DFT results

Compound; Symmetry; Functional; Isotropic shear modulus μ (Hill approximation) [GPa]; Isotropic Young's modulus in the Voigt–Reuss–Hill (VRH) scheme [GPa]; Poisson's ratio (Hill); Speed of sound (longitudinal, polycrystalline) [km s⁻¹]; Transverse sound velocity v_t of the polycrystalline aggregate [km s⁻¹]; Θ_D (elastic) [K]
Na2SnCl4; Cmmm; PET-OMat-S (machine-learned potential); 7.98; 20.28; 0.271; 3.142; 1.761; 191.6
orthorhombic F1 H1 I2 K1 V1; Pmmm, #47; SevenNet-0 (machine-learned potential); 17.37; 44.62; 0.284; 3.871; 2.124; 237.5